First-principles data

YGa2N3 in #164, on the lattice of YSc2N3
functional: PBE
lowest optical phonon at the zone centre (negative if imaginary): -252.2 cm⁻¹

SrAgOF in #129, at 8 GPa
functional: PET-OMat-S (machine-learned potential)
lowest optical phonon at the zone centre (negative if imaginary): -90.35 cm⁻¹

copper(I) oxide in #224, +1% uniaxial strain along [111]
functional: PBEsol
lowest optical phonon at the zone centre (negative if imaginary): 61.92 cm⁻¹

B6Sb in #166
functional: PBE
lowest optical phonon at the zone centre (negative if imaginary): 160.8 cm⁻¹
mean electronic relative permittivity: 8.464
long-wavelength refractive index (mean over directions): 2.909
birefringence (extraordinary less ordinary index): 0.074

ZrWO5 in I4mm
functional: MACE-MPA-0 (machine-learned potential)
lowest optical phonon at the zone centre (negative if imaginary): -147.4 cm⁻¹

MgZnPI in #156, -0.8% biaxial strain in the (0001) plane
functional: PBEsol
lowest optical phonon at the zone centre (negative if imaginary): 58.33 cm⁻¹

In3NP2 in #156
functional: r2SCAN
lowest optical phonon at the zone centre (negative if imaginary): 46.84 cm⁻¹

TiFePdSi2 in #119
functional: PET-OMat-S (machine-learned potential)
lowest optical phonon at the zone centre (negative if imaginary): 117.4 cm⁻¹